Computed values

## In (space group #141)
r2SCAN results
enthalpy of formation: 0.00 eV/atom

## Li4O (space group #166)
r2SCAN results
net spin moment: 0.00 μB/atom

## Bi6WO12 (space group #148)
HSE06 results
calculated smallest valence-to-conduction band separation at the same k-point: 3.61 eV

## Hf2InB3 (space group #164)
a learned potential, on a structure that the potential relaxed and DFT didn't results
volume after relaxation with a machine-learning interatomic potential instead of DFT: 12.94 Å^3/atom
E_f (MLIP energy and geometry, not DFT-relaxed): -0.825 eV/atom
MLIP energy above competing phases (MLIP-relaxed structure, no DFT relaxation): 47 meV per atom

## CrNb15O13 (space group P4/mmm)
r2SCAN results
enthalpy of formation: -1.95 eV/atom

## LaRhB (space group Amm2)
r2SCAN results
net spin moment: 0.00 μB/atom

## Cu3Rh2Ir6PS16 (space group I-42m), (001) surface
r2SCAN results
E_surf: 0.74 J m-2

## Ti6Mn6Fe3Ga2Si (space group #12)
r2SCAN results
enthalpy of formation: -0.28 eV/atom

## BeMnAl2O6 (space group #62)
HSE06 results
calculated smallest valence-to-conduction band separation at the same k-point: 3.71 eV
ρ: 4.23 g/cc
decomposition energy (negative if stable): 15 meV per atom

## YBiCoS5 (space group #2)
r2SCAN+rVV10 results
calculated Eg: 0.00 eV

## LuYMgSnO6 (space group #4)
DD-r2SCANH with spin-orbit coupling results
calculated Eg: 7.09 eV

## MgTaO3 (space group #2), non-spin-polarized
r2SCAN results
atomic volume: 11.1 Å^3/atom

## Fe4CoBe20Al5 (space group #82)
PBEsol results
remark: the magnetic order is undecided
net spin moment: 0.08 μB/atom

## Ni2Ga2O5 (space group P21/m)
r2SCAN+U results
atomic volume: 9.9 Å^3/atom

## VCu2Au (space group #129)
r2SCAN results
ρ: 11.47 g/cc
decomposition energy (negative if stable): 79 meV per atom
energy of cohesion: 3.97 eV/atom
electronic density of states at the Fermi level N(EF): 0.50 per eV per atom

## SrHfS4 (space group #12)
r2SCAN+rVV10 results
atomic volume: 22.6 Å^3/atom